Task: estimate the r2SCAN meta-GGA result for Co5Ir (Pmmn).
Answer: electric field gradient (EFG) V$_{zz}$ at iridium nuclei -2.68 ×10²¹ V/m², iridium electric field gradient (EFG) asymmetry parameter 0.67, Ir NQCC (absolute value) 52.8 MHz and highest-frequency Ir NQR line 28.3 MHz

Task: estimate the r2SCAN meta-GGA result for hexagonal Au$_2$MgScSi$_2$ (P$\bar{6}$m2).
Answer: electric field gradient (EFG) V$_{zz}$ at gold nuclei 6.76 ×10²¹ V/m², gold electric field gradient (EFG) asymmetry parameter 0.00, Au NQCC (absolute value) 89.4 MHz and highest-frequency Au NQR line 44.7 MHz

Q: What does r2SCAN meta-GGA give for tetragonal InPt$_4$Mg$_3$ (I4/mmm)?
A: The electric field gradient (EFG) V$_{zz}$ at platinum nuclei is 16.9 ×10²¹ V/m² and the platinum electric field gradient (EFG) asymmetry parameter is 0.12.

Q: What does r2SCAN meta-GGA give for tetragonal IrMoNb$_{14}$ (P4/mmm)?
A: The electric field gradient (EFG) V$_{zz}$ at iridium nuclei is 0.37 ×10²¹ V/m², the iridium electric field gradient (EFG) asymmetry parameter is 0.00, the Ir NQCC (absolute value) is 7.23 MHz and the highest-frequency Ir NQR line is 3.62 MHz.

Task: estimate the r2SCAN meta-GGA result for orthorhombic Ga$_2$ZnPt$_2$NiZr$_3$ (Amm2).
Answer: electric field gradient (EFG) V$_{zz}$ at platinum nuclei 39.2 ×10²¹ V/m² and platinum electric field gradient (EFG) asymmetry parameter 0.12

Task: estimate the r2SCAN meta-GGA result for tetragonal BiIrMg$_2$ (P4/mmm).
Answer: electric field gradient (EFG) V$_{zz}$ at iridium nuclei 20.3 ×10²¹ V/m² and iridium electric field gradient (EFG) asymmetry parameter 0.00

Q: What does r2SCAN meta-GGA give for rhombohedral IrU$_3$Rb$_2$O$_{12}$ (R$\bar{3}$m)?
A: The electric field gradient (EFG) V$_{zz}$ at iridium nuclei is -25.6 ×10²¹ V/m² and the iridium electric field gradient (EFG) asymmetry parameter is 0.04.

Task: estimate the r2SCAN meta-GGA result for monoclinic Ga$_5$Au$_2$Mg$_4$ (P2/m).
Answer: electric field gradient (EFG) V$_{zz}$ at gold nuclei 22.8 ×10²¹ V/m², gold electric field gradient (EFG) asymmetry parameter 0.19, Au NQCC (absolute value) 301 MHz and highest-frequency Au NQR line 152 MHz

Q: What does r2SCAN meta-GGA give for hexagonal Pt$_3$Zr$_2$Hf$_3$ (P6$_3$/mcm)?
A: The electric field gradient (EFG) V$_{zz}$ at platinum nuclei is 13.9 ×10²¹ V/m² and the platinum electric field gradient (EFG) asymmetry parameter is 0.00.

Q: What does r2SCAN meta-GGA give for orthorhombic InAu$_2$Ag$_5$ (Pbam)?
A: The electric field gradient (EFG) V$_{zz}$ at gold nuclei is -3.68 ×10²¹ V/m², the gold electric field gradient (EFG) asymmetry parameter is 0.02, the Au NQCC (absolute value) is 48.7 MHz and the highest-frequency Au NQR line is 24.3 MHz.

Q: What does r2SCAN meta-GGA give for tetragonal Pt$_2$Ti$_2$Ca (I4/mmm)?
A: The electric field gradient (EFG) V$_{zz}$ at platinum nuclei is -22.5 ×10²¹ V/m² and the platinum electric field gradient (EFG) asymmetry parameter is 0.00.

Q: What does r2SCAN meta-GGA give for tetragonal Ir$_4$NbCa$_2$Ge$_3$ (P$\bar{4}$m2)?
A: The electric field gradient (EFG) V$_{zz}$ at niobium nuclei is -0.16 ×10²¹ V/m².

Task: estimate the r2SCAN meta-GGA result for Sr2Rh3PtSb4 (P-4m2).
Answer: electric field gradient (EFG) V$_{zz}$ at platinum nuclei 5.43 ×10²¹ V/m² and platinum electric field gradient (EFG) asymmetry parameter 0.00

Task: estimate the r2SCAN meta-GGA result for tetragonal AgPtLa$_6$ (I4/mmm).
Answer: electric field gradient (EFG) V$_{zz}$ at platinum nuclei -6.48 ×10²¹ V/m² and platinum electric field gradient (EFG) asymmetry parameter 0.00

Q: What does r2SCAN meta-GGA give for rhombohedral PtV$_2$C (R$\bar{3}$m)?
A: The electric field gradient (EFG) V$_{zz}$ at carbon nuclei is 0.09 ×10²¹ V/m².

Q: What does r²SCAN+rVV10 give for monoclinic Au$_2$Y$_6$TeSe$_3$ (C2/m)?
A: The electric field gradient (EFG) V$_{zz}$ at gold nuclei is -26.4 ×10²¹ V/m², the gold electric field gradient (EFG) asymmetry parameter is 0.56, the Au NQCC (absolute value) is 350 MHz and the highest-frequency Au NQR line is 184 MHz.